| Crystal | Space group | Case | Functional | Remark | Relaxation volume in charge state 0 [Å3] | Slope of the defect formation energy versus biaxial strain in the (001) plane (tensile positive) for charge state 0 [meV/%] | Strain derivative of the defect formation energy for uniaxial stress along [100] (tensile strain positive), charge state 0, minimum over defect orientations [meV/%] | Highest slope of formation energy vs. tensile strain among defect orientations, uniaxial stress along [100], charge 0 [meV/%] |
|---|---|---|---|---|---|---|---|---|
| hexagonal La2O3 | P-3m1 | F on O's site next to Sr on La's site, in its lowest form at each charge | HSE06 | not checked against measurements | 3.8 | -70 | -21 | -7 |